When hexagonal Hf6MnAsP (#174) is calculated with LDA, the magnetic moment per atom is 0.04 μB per atom. When a (11-20)-oriented slab of BaSrCuGe (thickness ≈ 9 Å, indices referred to the ordered cell, La substituted for the outermost Ba) is calculated with LDA, the magnetic moment per atom is 0.00 μB per atom. We ran MS-B86bl on hexagonal Mn2Ge (#194) and found that its magnetic moment per atom is 1.37 μB per atom. We ran PBEsol on a (10-11)-oriented slab of Fe3Ga2 (≈8-Å-thick layer) and found that its magnetic moment per atom is 1.08 μB per atom. When tetragonal YMn2Si2 (#139) is calculated with HSE06, the magnetic moment per atom is 1.36 μB per atom. We ran HISS on the (001) face of orthorhombic lanthanum cobaltate (#62) (10.8 Å thick film) and found that its magnetic moment per atom is 0.40 μB per atom. We ran HSE06 on a (110)-oriented slab of Mg2Sc3Ni2 (thickness ≈ 11 Å, indices referred to the ordered cell, In substituted for the outermost Mg) and found that its magnetic moment per atom is 0.00 μB per atom. We ran r2SCAN on a (0001)-oriented slab of EuHg3 (thickness ≈ 8 Å, Cd substituted for the outermost Eu) and found that its magnetic moment per atom is 0.67 μB per atom. When the (010) face of orthorhombic CrPt5 (#65) (11.7 Å thick film) is calculated with r2SCAN, the magnetic moment per atom is 0.51 μB per atom. We ran r2SCAN on the (110) surface of Fe4PtPd2Ni3 (P4mm) (5.5 Å film) and found that its magnetic moment per atom is 1.58 μB per atom. We ran rev-vdW-DF2 on FeCo4Ni4 (I4/mmm) and found that its magnetic moment per atom is 1.28 μB per atom. When tetragonal V5CrPd2 (#115) is calculated with PBEsol+SOC (remark: doubtful), the magnetic moment per atom is 0.08 μB per atom. When rhombohedral TiVO3 (#161) is calculated with r2SCAN (remark: not the ground state), the magnetic moment per atom is 0.60 μB per atom. We ran r2SCAN on orthorhombic CrIrCo2 (#63) (remark: doubtful) and found that its magnetic moment per atom is 0.24 μB per atom. We ran r2SCAN on the (001) face of tetragonal VIr2 (#141) (5.8 Å thick film) and found that its magnetic moment per atom is 0.34 μB per atom. When the (10-10) surface of Hf2Mn3Ge (P63/mmc) (12.8 Å film) is calculated with SOGGA, the magnetic moment per atom is 0.38 μB per atom.